Calculated properties

| formula | case | functional | remark | result |
|---|---|---|---|---|
| a-In-Ga-O (cation ratio In:Ga = 1:5) | O atom (neighbours Ga at 1.89 Å (which has 4 O), Ga at 1.95 Å (5 O), Ga at 2.13 Å (5 O), In at 2.64 Å (6 O); 1.8 Å from the defect) at an O vacancy (charge +2; the missing O was bonded to 3 Ga; nearest metals Ga at 1.9 Å, Ga at 1.9 Å, Ga at 2.0 Å, Ga at 3.5 Å and Ga at 3.6 Å) | LAK on r2SCAN geometries | such values missed their lab check; a learned potential made the glass; the sign means little, as η is near 1 | electric quadrupole coupling constant C_Q of the O-17 nucleus 3.95 MHz; ηQ 0.94 |
| a-Ga-Zn-O (cation ratio Ga:Zn = 1:1) | O atom (bonded to 1 Ga and 3 Zn; to 1 Ga and 2 Zn without the defect; 2.97 Å from the defect) at interstitial H (charge -1; as a hydroxyl; nearest metals Zn at 2.4 Å, Zn at 2.4 Å, Zn at 2.6 Å, Zn at 2.7 Å and Zn at 3.2 Å) | r2SCAN meta-GGA | such values missed their lab check; a learned potential made the glass; metals trap two of the electrons; includes a lasting rearrangement of the glass | electric quadrupole coupling constant C_Q of the O-17 nucleus -2.00 MHz; ηQ 0.49 |
| amorphous InGaZnO_x (In/Ga/Zn molar ratio 2/1/3) | O atom (bonded to 2 In, 1 Ga and 1 Zn; 2.88 Å from the defect) at an O vacancy holding one H (charge -1; as H on metal; the missing O was bonded to 2 In and 2 Zn; nearest metals Zn at 1.8 Å, Zn at 1.9 Å, In at 2.4 Å, In at 3.1 Å and Zn at 3.5 Å) | HSE06 on r2SCAN geometries | such values missed their lab check; a learned potential made the glass; the structure isn't a minimum in HSE06; it may ionize in a larger cell; metals trap two of the electrons, and in HSE06 such forms are almost never as stable as charge +1 | electric quadrupole coupling constant C_Q of the O-17 nucleus 2.26 MHz |
| amorphous In-Ga-Zn oxide (In:Ga:Zn = 3:1:1) | O atom (bonded to 2 In and 1 Ga; 3.23 Å from the defect) at an O vacancy with one H 3.6 Å away (charge -1; as H on metal; the missing O was bonded to 3 In; the metals nearest to the vacant site are Ga at 1.7 Å, In at 1.7 Å, In at 2.3 Å, In at 3.1 Å and In at 3.1 Å) | HSE06 on r2SCAN geometries | such values missed their lab check; a learned potential made the glass; it may ionize in a larger cell; metals trap two of the electrons, and in HSE06 such forms are almost never as stable as charge +1 | electric quadrupole coupling constant C_Q of the O-17 nucleus 6.15 MHz |
| a-In-Zn-O (cation ratio In:Zn = 1:3) | O atom (bonded to 2 In and 2 Zn; 2.90 Å from the defect) at an O vacancy holding one H (charge -1; as H on metal; the missing O was bonded to 1 In and 3 Zn; nearest metals In at 1.5 Å, Zn at 1.8 Å, Zn at 1.9 Å, Zn at 2.2 Å and In at 3.3 Å) | HSE06 on r2SCAN geometries | such values missed their lab check; a learned potential made the glass; it may ionize in a larger cell; metals trap two of the electrons, and in HSE06 such forms are almost never as stable as charge +1 | electric quadrupole coupling constant C_Q of the O-17 nucleus 1.66 MHz |
| amorphous InGaZnO4 (cooled at 3 K/ps) | O atom (bonded to 1 In, 1 Ga and 2 Zn; 2.91 Å from the defect) at an O vacancy (charge +2; the missing O was bonded to 2 In, 1 Ga and 1 Zn; nearest metals Zn at 2.3 Å, Ga at 2.3 Å, In at 2.4 Å, In at 2.4 Å and Zn at 3.7 Å) | LAK on r2SCAN geometries | such values missed their lab check; a learned potential made the glass | electric quadrupole coupling constant C_Q of the O-17 nucleus -2.39 MHz |
| a-Ga-Zn-O (cation ratio Ga:Zn = 2:1) | O atom (bonded to 3 Ga; 3.13 Å from the defect) at interstitial H (charge +1; as a hydroxyl; nearest metals Ga at 2.2 Å, Ga at 2.4 Å, Ga at 2.6 Å, Ga at 3.1 Å and Zn at 3.3 Å) | HSE06 on r2SCAN geometries | such values missed their lab check; a learned potential made the glass | electric quadrupole coupling constant C_Q of the O-17 nucleus 5.35 MHz |
| a-Ga-Zn-O (cation ratio Ga:Zn = 5:1) | O atom (bonded to 2 Ga and 1 Zn; 2.68 Å from the defect) at an O vacancy holding two H (charge 0; as two H on metals; the missing O was bonded to 3 Ga; nearest metals Ga at 1.7 Å, Ga at 1.9 Å, Ga at 2.3 Å, Ga at 3.3 Å and Ga at 3.4 Å) | r2SCAN meta-GGA | such values missed their lab check; a learned potential made the glass | electric quadrupole coupling constant C_Q of the O-17 nucleus 5.52 MHz; ηQ 0.50 |
| amorphous In-Ga oxide (In:Ga = 2:1) | O atom (bonded to 2 In and 1 Ga at 1.80 to 2.32 Å), defect-free, quenched sample 3 | LAK on r2SCAN geometries | such values missed their lab check; a learned potential made the glass | electric quadrupole coupling constant C_Q of the O-17 nucleus 4.21 MHz |
| amorphous Ga2O3 | O atom (bonded to 2 Ga; to 3 Ga without the defect; 3.84 Å from the defect) at interstitial H (charge -1; as a hydroxyl; nearest metals Ga at 2.4 Å, Ga at 2.4 Å, Ga at 2.9 Å, Ga at 3.3 Å and Ga at 3.4 Å) | HSE06 on r2SCAN geometries | such values missed their lab check; a learned potential made the glass; metals trap two of the electrons; includes a lasting rearrangement of the glass | electric quadrupole coupling constant C_Q of the O-17 nucleus 5.35 MHz |
| amorphous InGaZnO_x (In/Ga/Zn molar ratio 2/3/1) | O atom (bonded to 1 In and 2 Ga at 1.87 to 2.14 Å), defect-free, quenched sample 5 | r2SCAN with semicore states | such values missed their lab check; a learned potential made the glass | electric quadrupole coupling constant C_Q of the O-17 nucleus 4.89 MHz |
| a-In-Ga-O (cation ratio In:Ga = 1:1) | O atom (bonded to 2 In and 1 Ga; 3.88 Å from the defect) at an O vacancy (charge 0; the missing O was bonded to 3 Ga; nearest metals Ga at 1.4 Å, Ga at 1.9 Å, Ga at 2.3 Å, In at 3.4 Å and Ga at 3.7 Å) | HSE06 on r2SCAN geometries | such values missed their lab check; a learned potential made the glass | electric quadrupole coupling constant C_Q of the O-17 nucleus 6.34 MHz |